a-Ge0.21Te0.74Se0.05
functional: r²SCAN+rVV10
remark: a learned potential made the glass
density: 5.390 g cm⁻³
Young's modulus: 19.0 GPa
mean coordination number (MCN): 2.56
bond length (mean): 2.698 Å
formation energy: 0.0603 eV per atom

a-In0.93Zn0.07O1.47
functional: r²SCAN+rVV10
remark: a learned potential made the glass
density: 6.777 g cm⁻³
Young's modulus: 106 GPa
mean cationic coordination number ⟨CN⟩: 5.49
bond length (mean): 2.152 Å
formation energy: -1.76 eV per atom

a-Ge0.5Zn0.4Ga0.1O1.55
functional: r²SCAN+rVV10
remark: a learned potential made the glass
density: 4.883 g cm⁻³
Young's modulus: 78.6 GPa
mean cationic coordination number ⟨CN⟩: 4.46
bond length (mean): 1.880 Å
formation energy: -1.72 eV per atom

a-As0.2Sb0.27Te0.53
functional: r²SCAN+rVV10
remark: a learned potential made the glass
density: 5.697 g cm⁻³
Young's modulus: 21.0 GPa
mean coordination number (MCN): 2.62
bond length (mean): 2.792 Å
formation energy: 0.0489 eV per atom

a-Ge0.31Sb0.07Te0.32Se0.3
functional: r²SCAN+rVV10
remark: a learned potential made the glass
density: 5.018 g cm⁻³
Young's modulus: 20.8 GPa
mean coordination number (MCN): 2.71
bond length (mean): 2.570 Å
formation energy: -0.0659 eV per atom

a-Ni0.61Zr0.39
functional: DFT-r2SCAN
remark: a learned potential made the glass
density: 7.904 g cm⁻³
mean coordination number (MCN): 11.9
bond length (mean): 2.761 Å
formation energy: -0.340 eV per atom

amorphous Ga43Sn42Zn9Al6 oxide
functional: r²SCAN+rVV10
remark: a learned potential made the glass
density: 5.784 g cm⁻³
Young's modulus: 119 GPa
mean cationic coordination number ⟨CN⟩: 5.11
bond length (mean): 1.980 Å
formation energy: -1.92 eV per atom

a-Ga0.24Ge0.05Sb0.05Se0.66
functional: r²SCAN+rVV10
remark: a learned potential made the glass
density: 4.656 g cm⁻³
Young's modulus: 26.8 GPa
mean coordination number (MCN): 2.88
bond length (mean): 2.444 Å
formation energy: -0.398 eV per atom

a-Ta0.53Ti0.47O2.265
functional: r²SCAN+rVV10
remark: a learned potential made the glass
density: 6.086 g cm⁻³
Young's modulus: 96.0 GPa
mean cationic coordination number ⟨CN⟩: 5.58
bond length (mean): 1.942 Å
formation energy: -3.13 eV per atom

a-Ge0.39Te0.5Se0.11
functional: r²SCAN+rVV10
remark: a learned potential made the glass
density: 5.280 g cm⁻³
Young's modulus: 23.1 GPa
mean coordination number (MCN): 2.80
bond length (mean): 2.631 Å
formation energy: 0.0144 eV per atom

amorphous Fe71B20Ta9
functional: DFT-r2SCAN
remark: a learned potential made the glass
density: 8.691 g cm⁻³
mean coordination number (MCN): 12.2
bond length (mean): 2.513 Å
formation energy: 0.0221 eV per atom

a-Si0.29Ga0.28In0.22Al0.21O1.645
functional: r²SCAN+rVV10
remark: a learned potential made the glass
density: 4.314 g cm⁻³
Young's modulus: 98.4 GPa
mean cationic coordination number ⟨CN⟩: 4.60
bond length (mean): 1.876 Å
formation energy: -2.49 eV per atom

a-Si0.18Te0.287Se0.533
functional: a learned potential
density: 4.115 g cm⁻³
number density of atoms: 29.58 atoms/nm³
average CN: 2.399

amorphous Ge37Si13Se31Te19
functional: a learned potential
density: 4.456 g cm⁻³
number density of atoms: 33.86 atoms/nm³
average CN: 3.033

a-Ta0.74Mg0.19Al0.07O2.145
functional: r²SCAN+rVV10
remark: a learned potential made the glass
density: 7.090 g cm⁻³
Young's modulus: 108 GPa
mean cationic coordination number ⟨CN⟩: 5.53
bond length (mean): 1.971 Å
formation energy: -3.05 eV per atom

amorphous Zn35Ge27In26Si12 oxide
functional: r²SCAN+rVV10
remark: a learned potential made the glass
density: 5.171 g cm⁻³
Young's modulus: 88.4 GPa
mean cationic coordination number ⟨CN⟩: 4.67
bond length (mean): 1.958 Å
formation energy: -1.89 eV per atom